tetragonal La2ScBi3Te2 (space group #139); DFT-PBEsol; smallest principal value of the phonon-limited resistivity tensor at room temperature 11.39 μΩ-cm; maximum-to-minimum directional resistivity ratio 7.11; phonon contribution to the electrical resistivity at 77 K (Ziman formula) 3.24 μΩ-cm; temperature coefficient of resistivity (TCR) due to electron-phonon scattering at room temperature 0.35 % per K; Drude relaxation time at room temperature 15.5 fs; PBEsol plasma energy 4.45 eV
tetragonal SrNi2GeSi (space group #107); DFT-PBEsol; smallest principal value of the phonon-limited resistivity tensor at room temperature 25.03 μΩ-cm; maximum-to-minimum directional resistivity ratio 1.06; phonon contribution to the electrical resistivity at 77 K (Ziman formula) 4.97 μΩ-cm; temperature coefficient of resistivity (TCR) due to electron-phonon scattering at room temperature 0.35 % per K; Drude relaxation time at room temperature 6.9 fs; PBEsol plasma energy 5.22 eV